| formula | space group | system | method | result |
|---|---|---|---|---|
| TiGe (titanium germanide) | P6_3mc, no. 186 | on the lattice of SnGe | r2SCAN | lowest q = 0 optical phonon frequency ν_opt (minus sign if imaginary) 63.68 cm⁻¹ |
| wurtzite GaAs | P6_3mc, no. 186 | - | GFN1-xTB (tight binding) | lowest q = 0 optical phonon frequency ν_opt (minus sign if imaginary) 47.03 cm⁻¹ |
| L10 NiFe | P4/mmm | -4.5% biaxial strain in the (001) plane, other dimensions held | PBEsol | lowest q = 0 optical phonon frequency ν_opt (minus sign if imaginary) 234.1 cm⁻¹ |
| CuPt-ordered GaInP2 | - | +1.5% uniaxial strain along [0001] | GFN1-xTB (tight binding) | lowest q = 0 optical phonon frequency ν_opt (minus sign if imaginary) 55.91 cm⁻¹ |
| LiNaSiH6 | F-43m, no. 216 | -0.5% uniaxial strain along [111] | PBEsol+D3(BJ) | lowest q = 0 optical phonon frequency ν_opt (minus sign if imaginary) -205.3 cm⁻¹ |
| La2FeAlO6 (lanthanum iron aluminum oxide) | R-3, no. 148 | - | PET-OMat-S (machine-learned potential) | lowest q = 0 optical phonon frequency ν_opt (minus sign if imaginary) 46.42 cm⁻¹ |
| B2NAs | P-4m2, no. 115 | +0.5% biaxial strain in the (110) plane | GFN1-xTB (tight binding) | lowest q = 0 optical phonon frequency ν_opt (minus sign if imaginary) 309.1 cm⁻¹ |
| AgLiCl2 (silver lithium chloride) | R-3m, no. 166 | - | MACE-MPA-0+D3(BJ) (machine-learned potential) | lowest q = 0 optical phonon frequency ν_opt (minus sign if imaginary) 72.84 cm⁻¹ |
| SnMg2SiN4 | I-4, no. 82 | - | PET-OMAD-S (machine-learned potential) | lowest q = 0 optical phonon frequency ν_opt (minus sign if imaginary) 217.2 cm⁻¹ |
| Co-Cu compound Co5Cu3 | Fmm2, no. 42 | - | SevenNet-0 (machine-learned potential) | lowest q = 0 optical phonon frequency ν_opt (minus sign if imaginary) 102.6 cm⁻¹ |
| MgCdS2 (magnesium cadmium sulfide) | P3m1, no. 156 | +1% uniaxial strain along [1-100], other dimensions held | PBE | lowest q = 0 optical phonon frequency ν_opt (minus sign if imaginary) 65.84 cm⁻¹; average ε_∞ 4.902; orientationally averaged refractive index in the long-wavelength limit 2.214 |
| ZrNb4TaN6 (zirconium niobium tantalum nitride) | P3m1, no. 156 | - | PET-OMat-S (machine-learned potential) | lowest q = 0 optical phonon frequency ν_opt (minus sign if imaginary) 70.35 cm⁻¹ |
| Ca2CdH6 (calcium cadmium hydride) | I4/mmm, no. 139 | - | PBEsol | lowest q = 0 optical phonon frequency ν_opt (minus sign if imaginary) -273.5 cm⁻¹ |
| RuCoNiSi6 (ruthenium cobalt nickel silicide) | P3m1, no. 156 | - | MACE-MPA-0 (machine-learned potential) | lowest q = 0 optical phonon frequency ν_opt (minus sign if imaginary) 71.99 cm⁻¹ |
| Hf3SiO8 | P-4m2, no. 115 | - | PBEsol | lowest q = 0 optical phonon frequency ν_opt (minus sign if imaginary) -241.2 cm⁻¹; average ε_∞ 5.183; orientationally averaged refractive index in the long-wavelength limit 2.276 |
| Rh3Si2 (rhodium silicide) | P-3m1, no. 164 | +1% biaxial strain in the (0001) plane | PBEsol | lowest q = 0 optical phonon frequency ν_opt (minus sign if imaginary) 169.6 cm⁻¹ |